We ran GGA-PBE on Li6Cl5I (space group Cmmm) and found that its hole mass (harmonic mean over directions) is 0.996 m_e.
When an atomically thin sheet of WMoS₄ (biaxially strained in plane by +1%) is calculated with GFN1-xTB (tight binding), the calculated band gap is 1.48 eV.
When HfTiMo₂Si₄ (space group No. 6) is calculated with GGA-PBEsol, the energy of formation is -0.60 eV per atom.
When Rb₂CuSbCl₆ (space group No. 225) is calculated with r²SCAN, the hole mass (harmonic mean over directions) is 0.405 m_e.